DFT results

Crystal; Space group; Case; Method; Seebeck coefficient with 10²⁰ holes per cm³ at 300 K from the bands alone [μV/K]; Conductivity mass with 10²⁰ holes per cm³ at 300 K [mₑ]; Complexity factor with 10²⁰ holes per cm³ at 300 K; Peak power factor with holes at 300 K for 10 fs [μW/(cm K²)]; Peak power factor with holes at 300 K for 10 fs along the best axis [μW/(cm K²)]; Ratio of the best axis's peak power factor with holes at 300 K to the worst axis's at that doping
Cl2 Si1 Y2; P3̄m1; temperature: 300, bands: hse06, doping: 20; Boltzmann transport at a constant relaxation time (r2SCAN's bands fitted to HSE06's, with spin-orbit coupling); 205; 1.03; 3.1; 12.3; 18.5; 202.5